We ran TASK on Ga substituting for Si near the Si3N4/Al0.25Ga0.75N interfaces on both polar faces (5.0 Å into the amorphous Si3N4 from interface 2, the N face, (000-1), of Al0.25Ga0.75N against Si3N4, at a site bonded to 4 N) (remark: one site in one model; shallow levels aren't counted) and found that its stable charge with the Fermi level at the VBM of Al0.25Ga0.75N is 0.00 e and its stable charge with the Fermi level at the CBM of Al0.25Ga0.75N is -1 e.